Compound  Symmetry  Functional  E_f [eV/atom]
ScGaAl2O6  R3  SevenNet-l3i5 (machine-learned potential)  -2.8